DFT results

Calculations on the Ge(Al)–Y(Al) pair in wurtzite AlN (P63mc) (charge 0, spin 1/2, about C1 symmetry, nucleus: N with 2 Al at 1.83 to 1.84 Å, 1 Ge at 1.91 Å and 1 Y at 2.19 Å, 1.91 Å from the atom with the most spin) with PBEsol on HSE06 geometries (remark: this charge is never the stable one; the sign means little, as η is near 1) yield a ¹⁴N quadrupole coupling constant e²qQ/h of -1.97 MHz. Calculations on the Al(Ga)–Ca(Ga) pair in wurtzite GaN (charge 0, spin 1/2, about C1 symmetry, nucleus: N with 4 Ga at 1.92 to 1.96 Å, 2.89 Å from the atom with the most spin) with r2SCAN on HSE06 geometries yield a ¹⁴N quadrupole coupling constant e²qQ/h of 0.31 MHz and a ∫(ρ↑ − ρ↓) dV over the atom's Voronoi cell of 0.069 electrons. Calculations on the Tc(Si) defect in beta-Si3N4 (charge -2, spin 1/2, about C1 symmetry, nucleus: N with 2 Si at 1.64 to 1.65 Å and 1 Tc at 1.96 Å, 1.96 Å from the atom with the most spin) with r2SCAN on HSE06 geometries yield a ¹⁴N quadrupole coupling constant e²qQ/h of 0.86 MHz and a ∫(ρ↑ − ρ↓) dV over the atom's Voronoi cell of 0.053 electrons.